r²SCAN predicts that GaGeRhRu in F-43m, cubic (lattice fixed to that of RuCoGaGe) has an average nearest-neighbor distance ⟨dNN⟩ of 2.546 Å and a Rh-site bond length averaged over the 8 nearest neighbours of 2.546 Å.
r²SCAN predicts that F6HfMg in C2/m, monoclinic has an average nearest-neighbor distance ⟨dNN⟩ of 1.980 Å, a cell angle beta (conventional cell) of 125.3 ° and a Hf-site bond length averaged over the 6 nearest neighbours of 1.999 Å.
HSE06 predicts that wurtzite-kesterite AZTS (under biaxial strain of +1.5% in the (001) plane, other dimensions fixed) has an average nearest-neighbor distance ⟨dNN⟩ of 2.436 Å, a smallest first-neighbour distance of tin of 2.413 Å and a distance from tin to the furthest atom in its first coordination sphere of 2.427 Å.
PBEsol predicts that LaNiO4 in P-1 (+2% uniaxial strain along [001], other dimensions held) has an average nearest-neighbor distance ⟨dNN⟩ of 1.780 Å, a smallest first-neighbour distance of lanthanum of 2.423 Å and a distance from lanthanum to the furthest atom in its first coordination sphere of 2.588 Å.